With HSE06 ΔSCF on r²SCAN+rVV10 geometries, we obtain for a surface O atom (bonded to Si, and to Sb of the adsorbate; 0.4 Å below the adsorbate-free surface's top heavy atom) beside the adsorbed product of the step O-Sb(NMe2)2* + H2O → O-Sb(NMe2)(OH)* + HNMe2 (earlier: Sb(NMe2)3 binds at O-H and loses NMe2 as HNMe2) on (101)-oriented α-cristobalite SiO2 with a single-silanol surface concentration of 4.9 × 10¹⁴ cm⁻² (at a coverage of 0.61/nm²) (remark: its lab check passed, but had no case like this; the product may have lower forms; less sure, as electrons probably drifted into a level that the hole pulls down) a BE(O 1s) relative to E_vac of the surface prior to adsorption (single-line experimental calibration) of 537.18 eV and an oxygen 1s core-electron binding energy shift (ΔCEBE) from the same level in the substrate of -0.78 eV.

With PBEsol ΔSCF on r²SCAN+rVV10 geometries, we obtain for an O atom (in C3H9OSi; bonded to Si, and to Hf of the surface) of reacted SiMe3(OH) (split into C3H9OSi (on Hf) and H (on O)) on bare monoclinic-phase HfO2 (-111) substrate (at a coverage of 0.76/nm²) (remark: its lab check passed, but had no case like this; other products may be lower) a BE(O 1s) relative to E_vac of the surface prior to adsorption (single-line experimental calibration) of 535.34 eV and an oxygen 1s core-electron binding energy shift (ΔCEBE) from the same level in the substrate of -0.32 eV.

Calculations on a surface O atom (bonded to H and 2 Zn; accepting an H bond from O; 0.2 Å above the adsorbate-free surface's top heavy atom) beside the adsorbed product of the step O-InEt2* + H2O → O-InEt(OH)* + C2H6 (earlier: InEt3 binds at O-H and loses Et as C2H6) on hydroxylated wurtzite ZnO(0001), with 5.6 bridging OH per nm² (coverage 0.92 per nm²) with r²SCAN ΔSCF on r²SCAN+rVV10 geometries (remark: its lab check passed, but had no case like this; the slab has an unscreened polarization field; the slab's own field lowers the top's lines by roughly 0.2 eV against the substrate's; the product may have lower forms) yield a BE(O 1s) relative to E_vac of the surface prior to adsorption (single-line experimental calibration) of 534.52 eV, an oxygen 1s core-electron binding energy shift (ΔCEBE) from the same level in the substrate of 1.25 eV and an initial-state part of BE(O 1s) − BE(substrate O 1s) of 0.23 eV.

With PBEsol ΔSCF on r²SCAN+rVV10 geometries, we obtain for an O atom (in AlClHO; bonded to H and Al; accepting an H bond from O) of the adsorbed product of the step O-AlMeCl* + H2O → O-AlCl(OH)* + CH4 (earlier: AlMe2Cl monomer binds at O-H and loses Me as CH4) on hydroxylated hexagonal La2O3(0001) (10.0 OH/nm²) (at a coverage of 0.83/nm²) (remark: its lab check passed, but had no case like this; one of several forms of this termination; the surface is metastable, as it has a lower form; the product may have lower forms; a little less sure, as it converged slowly) a BE(O 1s) relative to E_vac of the surface prior to adsorption (single-line experimental calibration) of 535.61 eV.

Calculations on an O atom (bonded to H and C, and to Al of the surface; donating 2 H bonds to O) of intact adsorbed acetylacetone (enol) on bare α-Al2O3(1-102) (coverage 0.82 per nm²) with r²SCAN ΔSCF on r²SCAN+rVV10 geometries (remark: at best metastable, as a reacted form is lower) yield a BE(O 1s) relative to E_vac of the surface prior to adsorption (single-line experimental calibration) of 539.96 eV, an oxygen 1s core-electron binding energy shift (ΔCEBE) from the same level in the substrate of 3.95 eV, an initial-state part of BE(O 1s) − BE(substrate O 1s) of 3.52 eV and a core-hole screening contribution to the O 1s BE shift relative to the substrate signal of 0.43 eV.

With r²SCAN ΔSCF on r²SCAN+rVV10 geometries, we obtain for a surface O atom (bonded to 2 Ti, and to Si of the adsorbate; 0.9 Å below the adsorbate-free surface's top heavy atom) beside intact adsorbed SiH2Cl2 on OH-terminated anatase TiO2(001) (4.7 terminal OH nm⁻²) (at a coverage of 0.78/nm²) (remark: its lab check passed, but had no case like this; the real surface's full reconstruction is left out; partly dissociated, with a bond stretched by over 18%) a BE(O 1s) relative to E_vac of the surface prior to adsorption (single-line experimental calibration) of 536.83 eV, an oxygen 1s core-electron binding energy shift (ΔCEBE) from the same level in the substrate of 1.18 eV, an initial-state part of BE(O 1s) − BE(substrate O 1s) of 0.37 eV and a core-hole screening contribution to the O 1s BE shift relative to the substrate signal of 0.81 eV.

Calculations on an O atom (bonded to 2 H, and to W of the surface) of intact adsorbed H2O on clean W(110) surface (at a coverage of 0.88/nm²) with RPBE ΔSCF on r²SCAN+rVV10 geometries (remark: its lab check passed, but had no case like this) yield an O 1s BE (vs. E_F, one-point calibration to experiment) of 533.66 eV.

Calculations on a surface O atom (bonded to H and Zr, and to Ta of the adsorbate; 0.8 Å above the adsorbate-free surface's top heavy atom) beside intact adsorbed Ta(NMe2)5 on hydroxylated monoclinic ZrO2(-111), with 4.5 bridging OH per nm² (coverage 0.75 per nm²) with HSE06 ΔSCF on r²SCAN+rVV10 geometries (remark: its lab check passed, but had no case like this; at best metastable, as a reacted form is lower; a bond of the surface opens) yield a BE(O 1s) relative to E_vac of the surface prior to adsorption (single-line experimental calibration) of 535.40 eV and an oxygen 1s core-electron binding energy shift (ΔCEBE) from the same level in the substrate of 0.76 eV.

With PBEsol ΔSCF on r²SCAN+rVV10 geometries, we obtain for an O atom (bonded to C and Si; one of 3 alike) of intact adsorbed Si(OEt)4 on pristine p(2×2)-reconstructed Ge(100) with buckled dimers (at a coverage of 0.78/nm²) (remark: its lab check passed, but had no case like this) a BE(O 1s) relative to E_vac of the surface prior to adsorption (single-line experimental calibration) of 537.66 eV.

Calculations on an O atom (bonded to C and Si, and to Mo of the surface; one of 2 alike) of intact adsorbed SiPh(OMe)3 on clean Mo(110) surface (at a coverage of 0.65/nm²) with RPBE ΔSCF on r²SCAN+rVV10 geometries (remark: its lab check passed, but had no case like this) yield an O 1s BE (vs. E_F, one-point calibration to experiment) of 533.22 eV.

With PBEsol ΔSCF on r²SCAN+rVV10 geometries, we obtain for an O atom (in ClMoO2; bonded to Mo, and to In of the surface; one of 2 alike) of the adsorbed product of the step MoO2Cl2 → MoO2Cl* + Cl* on bare InAs(110) (coverage 0.64 per nm²) (remark: its lab check passed, but had no case like this; the product may have lower forms; less sure, as electrons probably drifted into a level that the hole pulls down) a BE(O 1s) relative to E_vac of the surface prior to adsorption (single-line experimental calibration) of 535.76 eV.

With r²SCAN ΔSCF on r²SCAN+rVV10 geometries, we obtain for an O atom (in C4H9O; bonded to C, and to Si of the surface) of reacted tBuOH (split into C4H9O (on Si) and H (on Ge)) on Si0.5Ge0.5(100)(2×1) surface with one hydrogen atom bonded to each end of every dimer (at a coverage of 0.82/nm²) (remark: one random arrangement of the alloy; other products may be lower) a BE(O 1s) relative to E_vac of the surface prior to adsorption (single-line experimental calibration) of 536.12 eV.

Calculations on a surface O atom (bonded to 2 H and Al; donating 2 H bonds to O; level with the adsorbate-free surface's top heavy atom; one of 2 alike) beside reacted SiH2Cl2 (split into ClH2Si (on O) and Cl (with no bond to the surface)) on AlN(0001) with 75% OH and 25% H2O on the top-layer Al sites (at a coverage of 1.00/nm²) with r²SCAN ΔSCF on r²SCAN+rVV10 geometries (remark: its lab check passed, but had no case like this; the slab has an unscreened polarization field; the surface is metastable, as it has a lower form; the slab's own field lowers the top's lines by roughly 0.55 eV against the substrate's; other products may be lower) yield a BE(O 1s) relative to E_vac of the surface prior to adsorption (single-line experimental calibration) of 538.12 eV.